AgAu2Sn8 (C2/m, no. 12) by r²SCAN → reflectance (450 nm) 78 %, reflectance (550 nm) 78 %, reflectance (633 nm) 78 %, reflectance (650 nm) 78 %
Tl3Mg2MnCl9 (P-3m1, no. 164) by HSE06 → calculated band gap 4.9 eV
SrCuSb2 (P4/nmm, no. 129) by r2SCAN+rVV10 → calculated band gap with spin-orbit coupling 0.00 eV
Sr3YMn2O8 (Amm2) by r2SCAN+U → calculated whole band gap of the insulating spin 3.29 eV
BaYBO4 (P2_1/m, no. 11) by r²SCAN → energy above hull 66 meV/atom, cohesive energy 6.66 eV/atom, density 5.56 g/cm³
Ba2CdBi2 (Cmc2_1, no. 36) by r2SCAN+rVV10 → volume 39 Å³/atom
Na3As (P6_3cm, no. 185) by r²SCAN → field gradient Vzz (As) 2.09 ×10²¹ V/m², field gradient's asymmetry (As) 0.16, quadrupole coupling size (As) 15.7 MHz, highest NQR line (As) 7.90 MHz
CaBeSi2O6 (C2/c, no. 15) by r²SCAN → field gradient Vzz (Ca) -5.09 ×10²¹ V/m², field gradient's asymmetry (Ca) 0.92, quadrupole coupling size (Ca) 5.02 MHz, highest NQR line (Ca) 0.976 MHz, field gradient Vzz (Be) -0.26 ×10²¹ V/m², field gradient's asymmetry (Be) 0.13
Zr3SnC2 (P6_3/mmc, no. 194) by r²SCAN → field gradient Vzz (Sn) -31.3 ×10²¹ V/m², field gradient's asymmetry (Sn) 0.00, field gradient Vzz (C) 0.42 ×10²¹ V/m², field gradient's asymmetry (C) 0.00
Y2CoGa8 (P4/mmm, no. 123) by r²SCAN → electrons per atom (filled shells, Y 4d) 2.5, band centre from the Fermi level (filled shells, Y 4d) -2.87 eV, electrons per atom (filled shells, Co 3d) 8.0, band centre from the Fermi level (filled shells, Co 3d) -1.81 eV, electrons per atom (filled shells, Ga 4s) 1.1, band centre from the Fermi level (filled shells, Ga 4s) -6.43 eV
Hf3ZnC2 (P6_3/mmc, no. 194) by r²SCAN (remark: metallic, and in good metals electrons carry most of the heat) → bulk over shear modulus 1.49, longitudinal sound speed 5.05 km/s, transverse sound speed 3.00 km/s, mean sound speed 3.33 km/s, Debye temperature 401 K, minimum lattice thermal conductivity 1.0 W/(m K)
LiBS3 (Pnma, no. 62) by r2SCAN shifted to the HSE06 gap → calculated onset above band gap 0.58 eV, onset of direct absorption at 10 per μm 4.95 eV, direct absorption at 589 nm 0.00 per μm, efficiency of an ideal solar cell 0.5 μm thick by direct absorption 5.3 %
CaYAl (P6_3/mmc, no. 194) by r²SCAN → field gradient Vzz (Al) 0.66 ×10²¹ V/m², field gradient's asymmetry (Al) 0.00, quadrupole coupling size (Al) 2.35 MHz, highest NQR line (Al) 0.705 MHz
YScSn (P4/nmm, no. 129), Sn-119 Moessbauer spectrometry by r²SCAN → isomer shift against CaSnO3 or SnO2 (Sn) 1.71 mm/s, quadrupole splitting (Sn) -0.21 mm/s, field gradient Vzz (Sn) 2.49 ×10²¹ V/m², field gradient's asymmetry (Sn) 0.00
Ta2Tc (I4/mmm, no. 139) by r²SCAN → quadrupole coupling size (Tc) 1.63 MHz, highest NQR line (Tc) 0.272 MHz
CaLaAgF6 (P3, no. 143) by r2SCAN shifted to the HSE06 gap → refractive index at long wavelengths 1.61, electronic permittivity 2.59, refractive index at 589 nm 1.62, birefringence at long wavelengths 0.010, birefringence at 589 nm 0.011, Abbe number 74